Simulation summary

At the DFT-r2SCAN level, the lithium silver sulfide Li3AgS2 [Ibam] shows an electron effective mass of 0.45 mₑ.
According to r2SCAN+rVV10, GaMg2Te2I3 [P3m1] has an electron effective mass of 0.21 mₑ.
At the DFT-r2SCAN level, SnP2S6 [R3] shows an electron effective mass of 0.58 mₑ.
According to r2SCAN+rVV10, the samarium silver selenide SmAgSe2 [P3m1] has an electron effective mass of 0.86 mₑ.
At the DFT-r2SCAN level, GST124 [R3m] shows an electron effective mass of 0.20 mₑ.
At the DFT-r2SCAN level, ordered In0.5Ga0.5Br [Pmma] shows an electron effective mass of 0.26 mₑ.
At the r2SCAN+rVV10 level, the potassium manganese arsenide KMn4As3 [R-3m] shows an electron effective mass of 4.84 mₑ.
At the DFT-r2SCAN level, the Na-Ba-Bi compound NaBaBi [Pnma] shows an electron effective mass of 0.35 mₑ.
According to DFT-r2SCAN, ordered Cd0.5Zn0.5GeP2 [I-4] has an electron effective mass of 0.26 mₑ.
According to DFT-r2SCAN, the palladium zirconium selenide PdZr2Se4 [Pm] has an electron effective mass of 0.50 mₑ.
At the DFT-r2SCAN level, the yttrium copper selenide YCuSe2 [P3m1] shows an electron effective mass of 0.80 mₑ.
At the r2SCAN+rVV10 level, Ga2InSe2S [P1] shows an electron effective mass of 0.17 mₑ.
At the r2SCAN+rVV10 level, SrPb3GeSe5 [Cm] shows an electron effective mass of 0.30 mₑ.
At the r2SCAN+rVV10 level, HgZn3Se4 [Pmm2] shows an electron effective mass of 0.10 mₑ.
According to DFT-r2SCAN, CdSbAsO6 [P312] has an electron effective mass of 0.28 mₑ.
At the DFT-r2SCAN level, beta-hafnium nitride bromide shows an electron effective mass of 0.89 mₑ.
At the r2SCAN+rVV10 level, the potassium cadmium arsenide KCdAs [P4/nmm] shows an electron effective mass of 0.12 mₑ.
According to r2SCAN+rVV10, the manganese aluminum silicide MnAlSi [Fdd2] has an electron effective mass of 1.10 mₑ.
At the r2SCAN+rVV10 level, the sodium tin antimonide NaSnSb [P63mc] shows an electron effective mass of 0.24 mₑ.
At the DFT-r2SCAN level, scheelite-type hafnium germanate shows an electron effective mass of 0.91 mₑ.
According to r2SCAN, without spin-orbit coupling, zirconium(IV) chloride [P2/c] has an electron effective mass of 4.59 mₑ.
At the r2SCAN+rVV10 level, barium tetrafluorostannate [P4/nmm] shows an electron effective mass of 0.66 mₑ.
At the DFT-r2SCAN level, the zinc beryllium nitride ZnBe2N2 [R-3m] shows an electron effective mass of 0.42 mₑ.
According to r2SCAN+rVV10, CrBa2Se2Br2 [I4/mmm] has an electron effective mass of 0.71 mₑ.
According to r2SCAN+rVV10, Ba2PCl [R-3m] has an electron effective mass of 0.48 mₑ.
According to DFT-r2SCAN, RbSbO2 [C2/c] has an electron effective mass of 1.04 mₑ.
At the DFT-r2SCAN level, indium monotelluride [P63/mmc] shows an electron effective mass of 0.18 mₑ. In experiments on InTe (tetragonal, I4/mcm), the electron mass is 0.09 m_e.
According to DFT-r2SCAN, Nb2O5 [C2] has an electron effective mass of 1.21 mₑ. When Nb2O5 (phase not stated) is measured, the electron mass is 3 m_e (density-of-states).
At the DFT-r2SCAN level, CsLuS2 [P63/mmc] shows an electron effective mass of 0.48 mₑ.
At the r2SCAN+rVV10 level, ZnCd2TeO6 [P21/c] shows an electron effective mass of 0.23 mₑ.
According to DFT-r2SCAN, Sb2O3 [Iba2] has an electron effective mass of 0.58 mₑ.
According to r2SCAN+rVV10, the lithium bismuth iodide LiBiI4 [P2/c] has an electron effective mass of 0.70 mₑ.